DFT results

Q: What does DFT-r2SCAN give for a Mg dopant on a Ti site (MgTi) in titanium trialuminide (TiAl3) in I4/mmm, #139?
A: The Bader charge on Mg is 1.58 e, the local magnetic moment on Mg is 0.0 μ_B, the relaxation volume ΔV_rel is 5.9 Å^3 and the minimum Mg-Al distance is 2.76 Å.

Q: What does optB88-vdW//PBE0-D3(BJ) give for the gas-phase reaction Al(C2H5)2(CH3) → AlH(C2H5)(CH3) + C2H4 (remark: the same calculation in ωB97M-V missed its lab check on main-group barriers; the saddle lies below the separated products)?
A: The enthalpy of activation at 298 K for a single step is 103.6 kJ mol⁻¹.

Task: estimate the DFT-HSE06 result for an O vacancy with added 2 F near the interface of amorphous Al2O3 on amorphous InGaZn4O7 (0.1 Å into the amorphous Al2O3 from interface 1) (remark: one site in one model; not checked against measurements).
Answer: Eb relative to 2 free F atoms (positive if bound), at fixed charge q = 0 10.80 eV

Task: estimate the ωB97M-V//ωB97X-D3(BJ) result for the gas-phase dissociative ionization e⁻ + YEtCl2 → YCl2⁺ + C2H5 + 2 e⁻ (remark: not checked against measurements).
Answer: thermochemical threshold at 0 K 9.41 eV